Y11Sb5O28 (Pm) by r2SCAN => shear modulus 88 GPa, Young's modulus 223 GPa
Sm2Pt9Al14 (I4/mmm, no. 139) by PBEsol (remark: 4f moments left out) => magnetic moment 0.00 μB per atom
Al3VO7 (R3m, no. 160) by r2SCAN => electronic permittivity by r2SCAN 3.40
ZnAu3GaSe4 (P2/m) by r2SCAN+rVV10 => volume 23.9 Å³ per atom
Fe2SnGe (P6/mmm) by r2SCAN => computed band gap 0.00 eV
BaBiAs2(111) surface (C2/m, no. 12) by r2SCAN => surface energy 0.41 J/m²
La2MnIrN4 (Cmmm, no. 65) by r2SCAN => magnetic moment 0.00 μB per atom
Ca3V2O7 (Cmc21) by r2SCAN+U => largest atomic moment 0.76 μB, magnetisation 0.00 T, lead of parallel spins over the best other order -15 meV per magnetic atom